## VCr2Mn (space group I4/mmm), Co substituting for Mn, 1 in 8
DFT-r2SCAN results
remark: doubtful: the cells may be in different spin or electronic states, so their differences needn't come from the stated change
density of states within about 0.4 eV of the Fermi level: 0.344 states/eV per atom
spin polarisation near the Fermi level: 17.96 %
net spin moment of the cell: 1.206 μB
largest spin moment on one atom: 3.020 μB

## Ti₅CuSb₂ (space group C2/c)
DFT (LDA) results
density of states within about 0.4 eV of the Fermi level: 1.227 states/eV per atom

## MoN (space group P6₃/mmc)
SCAN results
density of states within about 0.4 eV of the Fermi level: 0.404 states/eV per atom

## Hf₂ZrTaFe₈ (space group P3m1)
DFT-r2SCAN results
density of states within about 0.4 eV of the Fermi level: 0.592 states/eV per atom
spin polarisation near the Fermi level: 9.21 %
largest spin moment on one atom: 2.601 μB

## YVGe (space group P4/nmm)
DFT-HSE06 results
density of states within about 0.4 eV of the Fermi level: 0.406 states/eV per atom
spin polarisation near the Fermi level: 39.54 %
largest spin moment on one atom: 0.201 μB

## Ba₄Sc₃O₁₀ (space group I4/mmm)
MS-PBEl results
density of states within about 0.4 eV of the Fermi level: 0.965 states/eV per atom

## Al₃N₂As (space group P6₃mc)
DFT-PBEsol results
density of states within about 0.4 eV of the Fermi level: 0.155 states/eV per atom

## Mo2V2S5Te3 (space group Cm)
HSE06+D3(BJ) results
density of states within about 0.4 eV of the Fermi level: 0.314 states/eV per atom